First-principles data

Within PBEsol on r2SCAN geometries, dissolved Co in dinickel silicide (Ni2Si) [Pnma, #62] (rich limits from the elemental reference phases or the onset of spontaneous vacancy formation, neglecting secondary compound phases) (remark: the same calculation in r2SCAN missed its lab check) is found to have a Q (V_Ni mechanism, equilibrium, Ni-rich, from the most stable site) of 2.63 eV and an activation energy for Ni-vacancy-mediated diffusion at equilibrium under Si-rich conditions, referenced to the most stable site of 1.69 eV.
Dissolved Hf in nickel monosilicide (NiSi) [Pnma, #62] (rich limits from the elemental reference phases or the onset of spontaneous vacancy formation, neglecting secondary compound phases) was studied in r²SCAN (remark: this method missed its lab check; this route is in doubt), where its Q (V_Ni mechanism, equilibrium, Ni-rich, from the most stable site) equals 5.99 eV and its activation energy for Ni-vacancy-mediated diffusion at equilibrium under Si-rich conditions, referenced to the most stable site equals 3.15 eV.
Dissolved Mo in NiSi2 [Fm-3m] (rich limits set by the pure elements or spontaneous vacancies, ignoring other compounds) was studied in RPBE on r2SCAN geometries (remark: the same calculation in r2SCAN missed its lab check; this route is in doubt), where its Q (V_Ni mechanism, equilibrium, Ni-rich, from the most stable site) equals 6.23 eV and its activation energy for Ni-vacancy-mediated diffusion at equilibrium under Si-rich conditions, referenced to the most stable site equals 4.35 eV.
Dissolved Ta in Ni2Al3 [P-3m1, #164] (rich limits from the elemental reference phases or the onset of spontaneous vacancy formation, neglecting secondary compound phases) was studied in optB86b-vdW on r2SCAN geometries (remark: the same calculation in r2SCAN missed its lab check; may not be converged with the cell's size; this route is in doubt), where its Q (V_Ni mechanism, equilibrium, Ni-rich, from the most stable site) equals 6.18 eV and its activation energy for Ni-vacancy-mediated diffusion at equilibrium under Al-rich conditions, referenced to the most stable site equals 2.06 eV.
Dissolved Fe in trinickel silicide (Ni3Si) [Pm-3m, #221] (rich limits from the elemental reference phases or the onset of spontaneous vacancy formation, neglecting secondary compound phases) was studied in RPBE on r2SCAN geometries (remark: the same calculation in r2SCAN missed its lab check; this route is in doubt), where its Q (V_Ni mechanism, equilibrium, Ni-rich, from the most stable site) equals 2.82 eV and its activation energy for Ni-vacancy-mediated diffusion at equilibrium under Si-rich conditions, referenced to the most stable site equals 1.76 eV.